Compound  Symmetry  Theory  V/N [Å³/atom]
AcLuS3  Cmcm  r²SCAN+D3(BJ)-ATM  24.5
Rb₂K₃AuO₂Te  Pmm2  GGA-PBEsol  30.7